{"formula": "tetragonal Fe₂AuPdNi₄", "sg": "P4/mmm", "xc": "EAM (force field)", "VRH shear modulus G [GPa]": 47.29, "E_Hill [GPa]": 127.4, "elastic stiffness c11 [GPa]": 173.4, "elastic stiffness c12 [GPa]": 122.2, "elastic stiffness c13 [GPa]": 123.8, "elastic stiffness c33 [GPa]": 165.1}
{"formula": "Ge3Nb3N4O6", "sg": "Amm2", "xc": "SevenNet-0 (machine-learned potential)", "VRH shear modulus G [GPa]": 48.50, "E_Hill [GPa]": 129.6, "Poisson's ratio from the Hill-averaged bulk and shear moduli": 0.336, "polycrystalline longitudinal sound velocity [km/s]": 5.966, "transverse wave speed c_T in a polycrystalline solid [km/s]": 2.962, "θ_D^el [K]": 430.2}
{"formula": "In6AlAs5Sb2", "sg": "R3m", "xc": "PET-OMAD-S (machine-learned potential)", "VRH shear modulus G [GPa]": 23.39, "E_Hill [GPa]": 60.70, "elastic stiffness c11 [GPa]": 84.36, "elastic stiffness c12 [GPa]": 34.00, "elastic stiffness c13 [GPa]": 29.29, "elastic stiffness c33 [GPa]": 95.57}
{"formula": "rhombohedral Sc₅YGaN₇", "sg": "R3m", "xc": "PET-OMat-S (machine-learned potential)", "VRH shear modulus G [GPa]": 106.6, "E_Hill [GPa]": 268.2, "elastic stiffness c11 [GPa]": 360.4, "elastic stiffness c12 [GPa]": 111.8, "elastic stiffness c13 [GPa]": 83.81, "elastic stiffness c33 [GPa]": 382.9}
{"formula": "orthorhombic Zr₄MoCN₄", "sg": "Imm2", "xc": "MACE-MPA-0 (machine-learned potential)", "VRH shear modulus G [GPa]": 123.5, "E_Hill [GPa]": 319.1, "Poisson's ratio from the Hill-averaged bulk and shear moduli": 0.292, "polycrystalline longitudinal sound velocity [km/s]": 7.579, "transverse wave speed c_T in a polycrystalline solid [km/s]": 4.107, "θ_D^el [K]": 596.0}
{"formula": "tetragonal ScCu₄As₂", "sg": "P4₂/mnm", "xc": "PET-OMat-S (machine-learned potential)", "VRH shear modulus G [GPa]": 39.48, "E_Hill [GPa]": 105.8, "elastic stiffness c11 [GPa]": 156.2, "elastic stiffness c12 [GPa]": 87.73, "elastic stiffness c13 [GPa]": 79.70, "elastic stiffness c33 [GPa]": 185.7}
{"formula": "monoclinic Ti₂CdI₄", "sg": "C2/m", "xc": "SOGGA", "VRH shear modulus G [GPa]": 10.68, "E_Hill [GPa]": 26.12, "Poisson's ratio from the Hill-averaged bulk and shear moduli": 0.223, "polycrystalline longitudinal sound velocity [km/s]": 2.348, "transverse wave speed c_T in a polycrystalline solid [km/s]": 1.401, "θ_D^el [K]": 146.6}
{"formula": "cubic VIr₃", "sg": "Pm3̄m", "case": "at a pressure of 2 GPa", "xc": "HSE06", "remark": "doubtful: the k-mesh, or the interpolation on it, may be too coarse", "VRH shear modulus G [GPa]": 248.4, "E_Hill [GPa]": 611.3, "elastic stiffness c11 [GPa]": 616.1, "elastic stiffness c12 [GPa]": 258.8}
{"formula": "tetragonal Lu₂Pd₃ZnSi₄", "sg": "P4̄m2", "xc": "PBEsol", "VRH shear modulus G [GPa]": 47.58, "E_Hill [GPa]": 128.0, "elastic stiffness c11 [GPa]": 188.4, "elastic stiffness c12 [GPa]": 92.39, "elastic stiffness c13 [GPa]": 124.2, "elastic stiffness c33 [GPa]": 191.9}
{"formula": "Zn3Hg3Se5Te", "sg": "P3m1", "xc": "PBEsol", "VRH shear modulus G [GPa]": 18.11, "E_Hill [GPa]": 48.81, "elastic stiffness c11 [GPa]": 78.00, "elastic stiffness c12 [GPa]": 38.83, "elastic stiffness c13 [GPa]": 38.06, "elastic stiffness c33 [GPa]": 97.90}
{"formula": "tetragonal MgAg₂HfSe₄", "sg": "I4̄", "xc": "PET-OMat-S (machine-learned potential)", "VRH shear modulus G [GPa]": 11.41, "E_Hill [GPa]": 31.57, "elastic stiffness c11 [GPa]": 55.32, "elastic stiffness c12 [GPa]": 39.59, "elastic stiffness c13 [GPa]": 40.36, "elastic stiffness c33 [GPa]": 56.55}
{"formula": "trigonal Rb₃ClBr₂", "sg": "P3̄m1", "xc": "LDA", "VRH shear modulus G [GPa]": 8.77, "E_Hill [GPa]": 22.92, "elastic stiffness c11 [GPa]": 31.76, "elastic stiffness c12 [GPa]": 11.31, "elastic stiffness c13 [GPa]": 16.80}
{"formula": "tetragonal Ni₅Mn₃", "sg": "I4/mmm", "xc": "MACE-MPA-0 (machine-learned potential)", "VRH shear modulus G [GPa]": 52.36, "E_Hill [GPa]": 141.6, "elastic stiffness c11 [GPa]": 287.2, "elastic stiffness c12 [GPa]": 34.87, "elastic stiffness c13 [GPa]": 153.7, "elastic stiffness c33 [GPa]": 176.2}
{"formula": "orthorhombic TiCoPtAl", "sg": "Pmma", "xc": "SevenNet-0 (machine-learned potential)", "VRH shear modulus G [GPa]": 50.20, "E_Hill [GPa]": 137.1, "Poisson's ratio from the Hill-averaged bulk and shear moduli": 0.365, "polycrystalline longitudinal sound velocity [km/s]": 4.938, "transverse wave speed c_T in a polycrystalline solid [km/s]": 2.275, "θ_D^el [K]": 316.0}
{"formula": "Ti2Nb2NiAl7", "sg": "Imm2", "xc": "PET-OMat-S (machine-learned potential)", "VRH shear modulus G [GPa]": 69.61, "E_Hill [GPa]": 175.5, "Poisson's ratio from the Hill-averaged bulk and shear moduli": 0.261, "polycrystalline longitudinal sound velocity [km/s]": 6.769, "transverse wave speed c_T in a polycrystalline solid [km/s]": 3.850, "θ_D^el [K]": 510.0}
{"formula": "tetragonal Ti₂Rh₂In", "sg": "P4/mbm", "xc": "MACE-MPA-0 (machine-learned potential)", "VRH shear modulus G [GPa]": 57.26, "E_Hill [GPa]": 152.0, "elastic stiffness c11 [GPa]": 219.1, "elastic stiffness c12 [GPa]": 124.2, "elastic stiffness c13 [GPa]": 95.61, "elastic stiffness c33 [GPa]": 252.7}
{"formula": "trigonal Ca₂Al₂Te₅", "sg": "P3̄m1", "xc": "PET-MAD-S 1.6+D3(BJ) (machine-learned potential)", "VRH shear modulus G [GPa]": 15.31, "E_Hill [GPa]": 39.46, "elastic stiffness c11 [GPa]": 57.11, "elastic stiffness c12 [GPa]": 24.32, "elastic stiffness c13 [GPa]": 16.29, "elastic stiffness c33 [GPa]": 53.72}
{"formula": "NaScTe2", "sg": "P63/mmc", "xc": "PBEsol", "VRH shear modulus G [GPa]": 16.68, "E_Hill [GPa]": 43.25, "elastic stiffness c11 [GPa]": 68.09, "elastic stiffness c12 [GPa]": 21.49, "elastic stiffness c13 [GPa]": 20.43}
{"formula": "tetragonal InScB₂N₄", "sg": "I4̄2m", "xc": "r2SCAN", "VRH shear modulus G [GPa]": 60.91, "E_Hill [GPa]": 167.3, "elastic stiffness c11 [GPa]": 291.1, "elastic stiffness c12 [GPa]": 171.5, "elastic stiffness c13 [GPa]": 152.4}
{"formula": "tetragonal ZrNbV₂N₄", "sg": "P4/mmm", "xc": "PET-OMat-S (machine-learned potential)", "VRH shear modulus G [GPa]": 139.9, "E_Hill [GPa]": 355.1, "elastic stiffness c11 [GPa]": 437.0, "elastic stiffness c12 [GPa]": 228.6, "elastic stiffness c13 [GPa]": 105.1, "elastic stiffness c33 [GPa]": 557.0}
{"formula": "rhombohedral Mg₄Au₃Sn", "sg": "R3̄m", "xc": "SevenNet-l3i5 (machine-learned potential)", "VRH shear modulus G [GPa]": 6.86, "E_Hill [GPa]": 19.91, "elastic stiffness c11 [GPa]": 86.40, "elastic stiffness c12 [GPa]": 65.56, "elastic stiffness c13 [GPa]": 55.91, "elastic stiffness c33 [GPa]": 87.16}
{"formula": "monoclinic BaAuBiSe₃", "sg": "P2₁/m", "xc": "PET-OMat-S (machine-learned potential)", "VRH shear modulus G [GPa]": 14.30, "E_Hill [GPa]": 37.38, "Poisson's ratio from the Hill-averaged bulk and shear moduli": 0.306, "polycrystalline longitudinal sound velocity [km/s]": 2.690, "transverse wave speed c_T in a polycrystalline solid [km/s]": 1.421, "θ_D^el [K]": 151.4}
{"formula": "orthorhombic Sr₃Hg₂Sn₂", "sg": "Immm", "xc": "PET-MAD-S 1.6 (machine-learned potential)", "VRH shear modulus G [GPa]": 20.82, "E_Hill [GPa]": 52.08, "Poisson's ratio from the Hill-averaged bulk and shear moduli": 0.251, "polycrystalline longitudinal sound velocity [km/s]": 3.091, "transverse wave speed c_T in a polycrystalline solid [km/s]": 1.783, "θ_D^el [K]": 184.4}
{"formula": "monoclinic BaTa₂S₆", "sg": "C2/m", "xc": "PET-OMat-S (machine-learned potential)", "VRH shear modulus G [GPa]": 15.94, "E_Hill [GPa]": 42.59, "Poisson's ratio from the Hill-averaged bulk and shear moduli": 0.336, "polycrystalline longitudinal sound velocity [km/s]": 3.735, "transverse wave speed c_T in a polycrystalline solid [km/s]": 1.857, "θ_D^el [K]": 205.3}
{"formula": "trigonal Cr₄TiSe₈", "sg": "P3̄m1", "xc": "SevenNet-l3i5 (machine-learned potential)", "VRH shear modulus G [GPa]": 28.40, "E_Hill [GPa]": 71.12, "elastic stiffness c11 [GPa]": 90.82, "elastic stiffness c12 [GPa]": 32.81, "elastic stiffness c13 [GPa]": 29.57, "elastic stiffness c33 [GPa]": 69.17}
{"formula": "orthorhombic FePt₅", "sg": "Cmmm", "xc": "PET-OMat-S (machine-learned potential)", "VRH shear modulus G [GPa]": 72.79, "E_Hill [GPa]": 191.8, "Poisson's ratio from the Hill-averaged bulk and shear moduli": 0.318, "polycrystalline longitudinal sound velocity [km/s]": 3.800, "transverse wave speed c_T in a polycrystalline solid [km/s]": 1.965, "θ_D^el [K]": 264.7}
{"formula": "tetragonal TiZnCd₂", "sg": "P4/mmm", "xc": "SevenNet-l3i5 (machine-learned potential)", "VRH shear modulus G [GPa]": 24.44, "E_Hill [GPa]": 66.33, "elastic stiffness c11 [GPa]": 95.68, "elastic stiffness c12 [GPa]": 67.74, "elastic stiffness c13 [GPa]": 66.29, "elastic stiffness c33 [GPa]": 104.6}
{"formula": "orthorhombic ScRhCoSi₂", "sg": "F222", "xc": "SevenNet-0 (machine-learned potential)", "VRH shear modulus G [GPa]": 45.41, "E_Hill [GPa]": 124.5, "highest zone-center phonon frequency of the computed cell [cm-1]": 474.1, "energy per atom referenced to the I4̄m2 atomic arrangement [meV per atom]": -8.283, "Poisson's ratio from the Hill-averaged bulk and shear moduli": 0.371, "polycrystalline longitudinal sound velocity [km/s]": 6.108}
{"formula": "hexagonal ZrPdSi", "sg": "P6̄2m", "xc": "PET-OMat-S (machine-learned potential)", "VRH shear modulus G [GPa]": 69.94, "E_Hill [GPa]": 181.7, "energy difference ΔE with respect to the Pnma phase [meV per atom]": 42.89, "Poisson's ratio from the Hill-averaged bulk and shear moduli": 0.299, "polycrystalline longitudinal sound velocity [km/s]": 5.702, "transverse wave speed c_T in a polycrystalline solid [km/s]": 3.054}
{"formula": "hexagonal ScV₂B₆", "sg": "P6/mmm", "xc": "SevenNet-l3i5 (machine-learned potential)", "VRH shear modulus G [GPa]": 157.8, "E_Hill [GPa]": 392.8, "elastic stiffness c11 [GPa]": 524.0, "elastic stiffness c12 [GPa]": 177.9, "elastic stiffness c13 [GPa]": 141.8, "elastic stiffness c33 [GPa]": 374.8}
{"formula": "hexagonal TiC", "sg": "P6̄m2", "xc": "PET-MAD-S 1.6 (machine-learned potential)", "remark": "doubtful: the cell is unstable against strain in DFT", "VRH shear modulus G [GPa]": 68.62, "E_Hill [GPa]": 185.4, "Poisson's ratio from the Hill-averaged bulk and shear moduli": 0.351, "observed": "TiC (Fm-3m): shear modulus 183 GPa (polycrystal, 298 K); TiC (NaCl type, Fm-3m): Young's modulus 451 GPa (298 K); TiC (face centered cubic, Fm-3m): Poisson's ratio 0.19"}
{"formula": "Ta4Ir", "sg": "I4/m", "xc": "PET-OMat-S (machine-learned potential)", "VRH shear modulus G [GPa]": 76.03, "E_Hill [GPa]": 204.9, "elastic stiffness c11 [GPa]": 321.8, "elastic stiffness c12 [GPa]": 161.5, "elastic stiffness c13 [GPa]": 188.3, "elastic stiffness c33 [GPa]": 293.1}